Computed values

We ran r²SCAN+rVV10 on CsNaLiAs (P21/m) and found that its volume is 29.5 Å³/atom.
When KTaCl2F4 (P42/mcm) is calculated with r²SCAN, the ⟨V_Bader⟩(K) is 21.4 Å^3, the ⟨V_Bader⟩(Ta) is 9.3 Å^3, the ⟨V_Bader⟩(Cl) is 31.3 Å^3 and the ⟨V_Bader⟩(F) is 17.2 Å^3.
When Ba2MgAu3In4 (P-4m2) is calculated with r²SCAN, the ε″ (interband, 0.5 eV) is 54, the ε″ (interband, 0.75 eV) is 27, the ε″ (interband, 1 eV) is 25, the ε″ (interband, 1.25 eV) is 18, the ε″ (interband, 1.5 eV) is 18 and the ε″ (interband, 2 eV) is 15.
When RaGdFe2O5 (P4/mmm) is calculated with r²SCAN+U, the hole effective mass m_h* in the (001) plane is 4.8 m_0 and the m_h* (∥ c) is 0.70 m_0.